When P4/mmm FeNi(001) on P-1 HfZrO4(001) [baddeleyite (001)] is calculated with r2SCAN+rVV10 with HSE06 band edges (remark: this method failed a lab check: a barrier's change between two metals on one substrate), the Schottky barrier Φ_n is 1.35 eV and the Schottky barrier Φ_p is 4.02 eV. When a WB contact to AlSb (110) is calculated with r2SCAN with HSE06 band edges (remark: this method failed its lab check), the Schottky barrier Φ_n is 0.69 eV and the Schottky barrier Φ_p is 0.88 eV. We ran r2SCAN+rVV10 with HSE06 band edges on a Fm3̄m VH₂ (111) contact on P6₃/mmc MnTe (101̄0) (remark: this method failed a lab check: a barrier's change between two metals on one substrate) and found that its Schottky barrier Φ_n is 0.51 eV and its Schottky barrier Φ_p is 0.55 eV. When an Im3̄m Fe (100) contact on P4₂/mnm GeO₂ (100) is calculated with r2SCAN+rVV10 with HSE06 band edges (remark: this method failed a lab check: a barrier's change between two metals on one substrate), the Schottky barrier Φ_n is -0.14 eV and the Schottky barrier Φ_p is 3.89 eV. When Pmmn Cu3Sn(100) on P-3m1 ZrSe2(0001) is calculated with r2SCAN+rVV10 with HSE06 band edges (remark: this method failed a lab check: a barrier's change between two metals on one substrate), the Schottky barrier Φ_n is 0.13 eV and the Schottky barrier Φ_p is 0.72 eV. When Ga in place of Ge at the interface of NiGe(010) on Ge(001) (1.55×10¹⁴ per cm²) is calculated with DFT-r2SCAN (remark: the Fermi level reaches a band edge; an idealized interface; this method failed its lab check), the Schottky barrier height for electrons, φ_Bn is 0.36 eV and the Schottky barrier height for holes is 0.00 eV. When a WSi₂ contact to Si (110), with segregated O is calculated with r2SCAN with HSE06 band edges (remark: this method failed its lab check), the Schottky barrier Φ_n is 0.55 eV and the Schottky barrier Φ_p is 0.57 eV. We ran r2SCAN with HSE06 band edges on an YSi contact to Si (100), with segregated Au (remark: this method failed its lab check) and found that its Schottky barrier Φ_n is 0.42 eV and its Schottky barrier Φ_p is 0.70 eV.